Calculated properties

Task: estimate the r²SCAN result for the (310) surface of Ni4Si3 (I-43d) (no spin).
Answer: surface energy σ 1.0 J/m2

Task: estimate the r2SCAN+rVV10 result for the (301) surface of CsO2Sc (I-42d).
Answer: surface energy σ 1.1 J/m2

Q: What does r²SCAN give for the (01-12) surface of AuO2Rh (R-3m)?
A: The surface energy σ is 1.2 J/m2.

Q: What does r²SCAN give for the (10-10) surface of hexagonal FeGe (P6/mmm)?
A: The surface energy σ is 1.3 J/m2.

Q: What does r²SCAN give for the (101) surface of Al2Mn (C2/c)?
A: The surface energy σ is 1.2 J/m2.

Task: estimate the r²SCAN result for the (100) surface of AgF6Sc (Fm-3m).
Answer: surface energy σ 0.5 J/m2

Q: What does r²SCAN give for the (012) surface of Sm2CrNiSi4 (Pmmn)?
A: The surface energy σ is 1.6 J/m2.

Task: estimate the GGA-PBEsol result for the (106) surface of Al10Co3Fe7 (P2/m).
Answer: surface energy σ 2.3 J/m2

Q: What does r²SCAN give for the (10-10) surface of Co2BeGe (P-6m2)?
A: The surface energy σ is 1.0 J/m2.

Task: estimate the r2SCAN+rVV10 result for the (011) surface of C2F4O4S (P2_1/c).
Answer: surface energy σ 0.1 J/m2

Task: estimate the r2SCAN+rVV10 result for the (111) surface of H6K2MnV (Fm-3m).
Answer: surface energy σ 1.0 J/m2

Q: What does r²SCAN give for the (001) surface of CuLa5O7S5Ti2 (Pmm2)?
A: The surface energy σ is 0.4 J/m2.

Q: What does r²SCAN give for the (112) surface of Hf2Si (Pnma)?
A: The surface energy σ is 1.9 J/m2.

Q: What does r²SCAN give for the (110) surface of thortveitite-type scandium pyrosilicate?
A: The surface energy σ is 1.0 J/m2.

Q: What does r²SCAN give for the (11-20) surface of Al5Mn (P-62m)?
A: The surface energy σ is 1.1 J/m2.

Task: estimate the GGA-PBEsol result for the (331) surface of half-Heusler CuMgSb.
Answer: surface energy σ 0.9 J/m2

Task: estimate the r²SCAN result for the (112) surface of B4MnW2 (Immm).
Answer: surface energy σ 2.0 J/m2

Q: What does r²SCAN give for the (20-21) surface of Th3Fe14Be (P-62m)?
A: The surface energy σ is 2.0 J/m2.

Task: estimate the r²SCAN result for the (121) surface of orthorhombic strontium hafnium oxide (Pnma).
Answer: surface energy σ 1.4 J/m2

Q: What does r2SCAN+rVV10 give for the (0001) surface of In2Sb2Te3 (R-3m)?
A: The surface energy σ is 0.2 J/m2.

Task: estimate the r²SCAN result for the (210) surface of Ca3N3Tl (P4/mmm).
Answer: surface energy σ 0.8 J/m2

Q: What does r²SCAN give for the (011) surface of SmGdCrNiSi4 (Pmmn)?
A: The surface energy σ is 1.5 J/m2.

Q: What does r²SCAN give for the (11-1) surface of As2Rb6S4Se3Te (P2_1/m)?
A: The surface energy σ is 0.2 J/m2.

Q: What does r²SCAN give for the (112) surface of Sr2O(O3) (Cm) (remark: may be polar)?
A: The surface energy σ is 0.6 J/m2.

Q: What does r²SCAN give for the (11-22) surface of Mn5Si3-type Cr5Si3?
A: The surface energy σ is 2.1 J/m2.

Q: What does r²SCAN give for the (20-1) surface of Cs4Fe2Mo2O11 (P21/m) (remark: may be polar)?
A: The surface energy σ is 0.2 J/m2.

Q: What does r²SCAN give for the (10-1) surface of C2Ca2Te (C2/m)?
A: The surface energy σ is 0.4 J/m2.

Q: What does r²SCAN give for the (-311) surface of Gd3O24Y13 (P1)?
A: The surface energy σ is 1.1 J/m2.

Q: What does r²SCAN give for the (011) surface of Be4SiN4 (Pmma)?
A: The surface energy σ is 2.2 J/m2.

Task: estimate the r²SCAN result for the (110) surface of Co5Mo6Si7 (Cmcm) (without spin polarization).
Answer: surface energy σ 2.4 J/m2

Q: What does r²SCAN give for the (10-11) surface of Fe4Nb2NiZr (R3m)?
A: The surface energy σ is 2.5 J/m2.

Q: What does r2SCAN+D4 give for the (0001) surface of Sb2Po2S (R-3m)?
A: The surface energy σ is 0.1 J/m2.